Calculated properties

1. Ge2AsP in Cm, 2D slab, 1L: LDA (remark: doubtful: it includes the strain energy of another functional's geometry) enthalpy of formation 0.07 eV atom⁻¹
2. BiPd in P6_3/mmc, neutral vacant Bi site (VBi), 32-site supercell: GGA-PBE mean density of states in a window of roughly ±0.4 eV centred on E_F 0.511 states/eV per atom
3. Ca2Al3As3 in P4mm, neutral Ca vacancy (next to 8 Al and 4 As), 32-atom cell: GGA-PBEsol average outward movement of the atoms coordinating the defect site -0.160 angstrom, displacement d_max of the most displaced host atom 0.278 angstrom
4. NiCu2Al3 in P-3m1, (10-10) surface, 7.1 Å film: optB86b-vdW (remark: doubtful: it includes the strain energy of another functional's geometry) surface energy 1.53 J/m²
5. Ir2Zn11 in I-43m, neutral Ir vacancy, 26-atom cell, Ir-rich: GGA-PBE (remark: doubtful: it includes the strain energy of another functional's geometry) formation energy 2.03 eV
6. ε-TaN(10-10) surface in P-62m, 16.5 Å thick film: GGA-PBE E_vac − E_F 4.44 eV; vs measured: TaN (phase not stated): work function = 4.3 eV (film, approximate, gate metal)
7. As in Cmce, sheet, 3 layers: PBE+D3(BJ) cleavage energy E_cl 0.67 J/m²
8. FeCoN in Pmn2_1: GGA-PBE enthalpy of formation 0.08 eV atom⁻¹